HfO2 (Pca2₁) doped with Ti at 6.25% of the cation sublattice, uniform switching with polar-spacer interchange, (111) film, ε_biax = -2%, one quasirandom Hf30Ti2O64 cell by LDA (remark: not checked against measurements) → barrier height for polarization switching 65.4 meV per formula unit, energy of the polarization-reversed state with respect to the starting state, for a fixed dopant arrangement 0.0 meV per formula unit, P_sp (half the switching charge along c) 62.1 μC cm⁻²
zinc-blende GaAs [F-43m], S on As's site next to interstitial H, net spin 0 μB at charge +2 and 1 μB at charge +1, in a metastable form at charge +1 by r2SCAN + one-dimensional multiphonon theory with HSE06 coupling (remark: one charge is never the lowest (negative U); the pair isn't bound at some charges; from an extrapolated curve; such values missed their lab check badly, and real capture can be far faster) → σ_n (direct multiphonon, 300 K, q = +2) 2.8e-13 cm²
the gas-phase protolysis Al(CH3CH(CH3)O)(CH3)Cl + HCl → Al(CH3CH(CH3)O)Cl2 + CH4 by PBE0-D3(BJ)//ωB97X-D3(BJ) (remark: the same calculation in ωB97M-V missed its lab check on activation energies) → singlet TS enthalpy relative to isolated reactants (T = 298 K) 2.1 kJ mol⁻¹
O-adsorbed Ag(111) (θ = 27.8 O/nm², initially adsorbate-free surface), simulation cell with a 0.86 nm² cross-section parallel to the surface by r2SCAN+rVV10 (remark: a rebuilt layer, which a real surface needn't reach; the slab may be too thin; this method missed its lab check on level shifts) → WF 5.68 eV, work function change upon surface modification 1.17 eV
tetragonal titanium monoaluminide (TiAl) [#123], L1₀, uniaxial strain perpendicular to (110), in-plane lattice clamped by r²SCAN → small-strain longitudinal modulus 213 GPa
wurtzite GaN [P63mc], Ca on Ga's site next to interstitial H, charge +1, spin 1/2, about C1 symmetry, nucleus: H with 1 N at 1.02 Å, part of the defect, 4.76 Å from the atom with the most spin by r2SCAN on HSE06 geometries → ¹H isotropic hyperfine coupling constant 0.12 MHz, ¹H anisotropic hyperfine constant b (A∥ = a + 2b) 0.47 MHz, net spin within the atom's Voronoi cell 0.000 electrons
anatase TiO2 co-doped with 1 Bi substituting for Ti and 1 interstitial H per 16 formula units, most stable configuration found, stress-free, Pm symmetry by r2SCAN+rVV10 (remark: not checked against measurements) → effective coordination number (ECoN) of Bi 5.8, maximum Bi displacement from the ideal position 0.08 angstrom, maximum O displacement from the ideal position 0.61 angstrom, mean distance between hydrogen and its coordinating neighbours 0.972 angstrom, minimum bond length around H 0.972 angstrom, effective coordination number (ECoN) of H 1
Ir(MeCp)(cod) adsorbed on Ir(100), cod: 1,5-cyclooctadiene by optB88-vdW//rev-vdW-DF2 (remark: the same calculation in rev-vdW-DF2 missed its lab check) → adsorption energy (negative values indicate binding) -1.71 eV, E_f [reference phases: Ir(s), CH4(g), H2(g)] 13.07 eV
polar o-HfO2 co-doped on the cation sublattice with Al (6.25%) and W (3.12%), stress-free, one SQS (Hf29Al2WO64), homogeneous switching, polar layers become spacers and spacers become polar by LDA (remark: the same calculation in r2SCAN+rVV10 missed its lab check; real films switch at far lower fields) → intrinsic E_c from the steepest slope of the path (forward) 14.4 MV/cm, intrinsic coercive field for backward switching, from the steepest slope of the energy path 13.5 MV/cm
the reactant complex of the gas-phase protolysis RhCl3 + CH3C(O)OH → Rh(CH3C(O)O)Cl2 + HCl, singlet by ωB97M-V//ωB97X-D3(BJ) (remark: not checked against measurements; a ground state's spin is unsure) → enthalpy minus the summed enthalpies of the isolated reactants, all at 298 K -124.3 kJ mol⁻¹
(0001)-oriented wurtzite Al0.67Sc0.33N between shorted (110)-oriented molybdenum electrodes, 8 cation planes thick, ordered alloy with zigzag chains of the rarer cation, bcc Mo strained to fit the film, abrupt single-domain model, with Nb in place of the metal of the electrode's first plane at its top interface, polarized toward the top interface, at the interface that the polarization points away from by r2SCAN+rVV10 (remark: not checked against measurements) → number of contacts from film N to electrode Mo, normalized by interface area 19.3 per nm², minimum distance between N in the film and Mo in the electrode 2.06 angstrom, mean separation of film N and electrode Mo atoms in contact across the interface 2.32 angstrom, number of contacts from film Al to electrode Mo, normalized by interface area 13.3 per nm², minimum distance between Al in the film and Mo in the electrode 2.66 angstrom, mean separation of film Al and electrode Mo atoms in contact across the interface 2.92 angstrom
third transition state for W–O bond cleavage in WO2(OH)-OWO2OH (WO3 cluster model) by H3PO4 in water, 4 further explicit waters, etchant at 1 mol/L, a path on which the metal first binds the new group; at this point: H transfer by B3LYP-D4/C-PCM → distance between the central W and the leaving O 2.317 angstrom, magnitude of the unstable-mode frequency 693 cm^-1
α-cristobalite SiO2(101) with 4.9 Q³ silanols/nm², C atom (in C7H15N2, which has no bond to the surface; bonded to 3 H and N; one of 2 alike) of reacted N,N'-dimethyl-2,4-pentanediimine (enamine) (turned into C7H15N2 (with H from the slab, with no bond to the surface)), areal coverage of 0.61 per square nanometer by PBEsol ΔSCF on r2SCAN+rVV10 geometries (remark: not checked against measurements; other products may be lower) → core-level C 1s binding-energy shift (relative to C bonded to 3 H and N in gaseous Hnacnac, a mean over 2 such atoms) 0.55 eV
BAs (F-43m) with Te on 6.25% of the As sites (2.3×10²¹ cm⁻³), periodic array of neutral dopants, at the undoped r2SCAN lattice, no spin-orbit coupling by TASK on r2SCAN geometries (remark: the same calculation in HSE06 missed its lab check) → Fermi level position with respect to the valence band edge (E_F − E_v) 1.951 eV, electron effective mass from the plasma frequency 0.389 m₀, bare plasma energy 2.84 eV
interstitially incorporated Be in amorphous Hf41Si11N48, initial guess: largest voids, structure relaxed, mean across sites by RPBE on r2SCAN geometries (remark: not checked against measurements; a learned potential made the glass) → solution energy relative to bulk Be 0.35 eV
aqueous Ge-O scission with H3PO4 as the etching species (Ge(OH)-OGeOH cluster for GeO), 3 additional explicit H₂O, etchant at 1 mol L⁻¹, associative reaction path by ωB97M-V/SMD//B3LYP-D4 (remark: this method missed its lab check) → relative electronic energy of the pre-reactive complex (separated reactants set to zero) -46.3 kJ mol⁻¹, electronic energy of the first intermediate (adduct) relative to the separated reactants -76.0 kJ mol⁻¹, electronic energy of TS2 (H transfer) relative to the separated reactants -70.3 kJ mol⁻¹, INT2 (adduct) electronic energy relative to infinitely separated reactants -87.1 kJ mol⁻¹, E_el(product complex) − E_el(separated reactants) -83.3 kJ mol⁻¹
wurtzite-type AlN with calcium substituted on 25% and germanium on 25% of the cation sites, cell relaxed to zero stress, single Al24Ca12Ge12N48 SQS, lowest-energy polarization inversion path found with no imposed uniformity, 48 f.u. by r2SCAN+rVV10 (remark: not checked against measurements) → barrier height for polarization switching 42.5 meV per formula unit
substitutional nitrogen (N_O) near the interface in an amorphous Al2O3-on-InGaZn4O7 stack, both layers amorphous, at a depth of 0.0 Å in amorphous Al2O3 from interface 1, with 2 Al and 2 Zn nearest neighbors by TASK (remark: one site in one model; one charge is only metastable; the glass itself may hold the carrier; includes a wider rearrangement of the stack; the same calculation in HSE06 missed its lab check) → (+3/+2) charge transition level above the VBM of amorphous InGaZn4O7 -0.18 eV
Cu2O [Pn-3m], Cl on O's site next to a vacancy of O, in its lowest form at each charge by DD-r2SCAN (remark: not checked against measurements) → (-1/0) acceptor level above the valence band 1.15 eV, ∂(ε(0/-1) − E_VBM)/∂P -10 meV/GPa, pressure coefficient of E_C − ε(0/-1) 31 meV/GPa
product complex of the gas-phase abstraction Ni(acac)2 + NH2 → Ni(CH3C(O)CHC(CH2)O)(acac) + NH3, quartet; acac: acetylacetonate by ωB97X-D3(BJ) (ωB97X-V for some structures) (remark: a ground state's spin is unsure) → ΔS with respect to the free reactants at 298 K and 1 bar -145.0 J/(mol K)
(La, N) co-substituted perovskite CaTiO3 (1 La on Ca sites and 1 N on O sites per 8 formula units), most favorable arrangement found, cell and ions relaxed, space group P1, referred to pseudo-cubic axes a ≤ b ≤ c by r2SCAN+rVV10 (remark: not checked against measurements; the perovskite cell's tilts and polarity may come from its cation order) → mean interoctahedral B–X–B bond angle 155.2 deg, max(abs(α − 90°), abs(β − 90°), abs(γ − 90°)) 0.7 deg
bare (110) face of GaP, reaction P2(g) → P2* (adsorption of a growth species), calculated in a cell of 1.25 square nanometers by r2SCAN+rVV10 → change in the cell's outward dipole (with the molecule adsorbed, from the slab before adsorption) -0.17 e Å
InF3(01-12) surface, reaction In(PEt3)* + PEt3(g) → In(PEt3)2* at a top In atom (originally bonded to 6 F), simulation cell with a 1.17 nm² cross-section parallel to the surface by RPBE//r2SCAN+rVV10 (remark: not checked against measurements; a state may be metastable; crowded by its periodic images) → reaction energy of the ligand uptake step 0.21 eV
reaction Rh(C2H4)2(acac)* → Rh(C2H4)(acac)* + C2H4* on Rh(111) precovered with 1.3 acac per nm², 1.57 nm² cell, acac: acetylacetonate by RPBE//rev-vdW-DF2 (remark: DFT didn't follow the whole path) → transition-state energy relative to the gas-phase reactant 1.64 eV